DFT results

r²SCAN predicts that triclinic Yb2Te2S2O13 (space group P-1) has a ΔE to next VB (same spin) of 0.02 eV. r2SCAN+U predicts that Sr2MnZrO6 (space group Fm-3m) has a ΔE to next VB (same spin) of 0.00 eV. r²SCAN gives monoclinic SrCuTeO5 (space group C2/c) a ΔE to next VB (same spin) of 0.01 eV. r2SCAN+U predicts that orthorhombic Li5MnCl8 (space group Cmmm) has a ΔE to next VB (same spin) of 0.49 eV. r2SCAN+U gives monoclinic K2Co(SO4)2·6H2O (space group P2_1/c) a ΔE to next VB (same spin) of 0.00 eV and an energy separation between the spin-up and spin-down valence-band maxima of 0.30 eV. r²SCAN predicts that Tc(SeO3)2 (space group P21/c) has a ΔE to next VB (same spin) of 0.13 eV. r²SCAN gives monoclinic LiPuO4 (space group P2_1/c) a ΔE to next VB (same spin) of 0.03 eV. r²SCAN predicts that orthorhombic Ce4N2Se3 (space group Pnma) has a ΔE to next VB (same spin) of 0.00 eV and an energy separation between the spin-up and spin-down valence-band maxima of 1.45 eV. r2SCAN+U gives trigonal Ag2FeInO4 (space group P-3m1) a ΔE to next VB (same spin) of 0.00 eV. r²SCAN predicts that monoclinic RbTl2RuF8 (space group P2/m) has a ΔE to next VB (same spin) of 0.15 eV. r2SCAN+rVV10 gives orthorhombic CsLaMnS3 (space group Cmcm) a ΔE to next VB (same spin) of 0.00 eV. r²SCAN predicts that Na2LiUSe4 (space group Fmmm) has a ΔE to next VB (same spin) of 0.07 eV. r2SCAN+U predicts that trigonal Sr3Ti2VO8 (space group P-3m1) has a ΔE to next VB (same spin) of 0.04 eV. r2SCAN+U predicts that monoclinic MgCoSi2O6 (space group C2/c) has a ΔE to next VB (same spin) of 0.03 eV. r2SCAN+rVV10 gives monoclinic RuHCl6 (space group C2/m) a ΔE to next VB (same spin) of 0.12 eV. r²SCAN predicts that chalcopyrite-type silver iron disulfide has a ΔE to next VB (same spin) of 0.02 eV.